DFT results

[ωB97X-D3(BJ)] gaseous Mo(OOSi(OSiH3)3)(OH)F4: dipole moment = 3.83 D
[PBE0-D3(BJ)] gaseous MoCl3(NH2)2: dipole moment = 1.97 D, HOMO energy = -7.28 eV, theoretical HOMO-LUMO gap = 2.99 eV, zero-point energy = 149.4 kJ/mol, standard entropy at 298 K = 400 J/(mol K), harmonic wavenumber of the strongest infrared band = 489 cm-1
[ωB97M-V without VV10//ωB97X-D3(BJ)] gaseous Mo(cod), name: (1,5-cyclooctadiene)molybdenum: dipole moment = 3.19 D
[PBE0-D3(BJ)] gaseous Co(MeCp)2 (remark: a ground state's spin is unsure): dipole moment = 0.55 D, HOMO energy = -4.25 eV, theoretical HOMO-LUMO gap = 3.20 eV, zero-point energy = 585.0 kJ/mol, standard entropy at 298 K = 460 J/(mol K), harmonic wavenumber of the strongest infrared band = 806 cm-1
[rev-vdW-DF2] gaseous Al(C2H6Se)Cl3 (C2H6Se has SMILES C[Se]C), from the crystal with space group Pbcm, 4 formula units per primitive cell: dipole moment = 6.31 D, lowest harmonic wavenumber = 36 cm-1, mean Al-Cl bond length = 2.123 Å, mean Al-Se bond length = 2.533 Å
[ωB97M-V without VV10//ωB97X-D3(BJ)] gaseous AlMe2(CH2SiMe3), name: dimethyl(trimethylsilylmethyl)aluminium: dipole moment = 0.43 D
[ωB97X-D3(BJ)] gaseous NiH(acac), acac: acetylacetonate: dipole moment = 3.61 D
[PBE0-D3(BJ)] gaseous Nb(iBu)Cl4: dipole moment = 2.76 D, HOMO energy = -7.98 eV, theoretical HOMO-LUMO gap = 4.29 eV, zero-point energy = 333.0 kJ/mol, standard entropy at 298 K = 486 J/(mol K), harmonic wavenumber of the strongest infrared band = 389 cm-1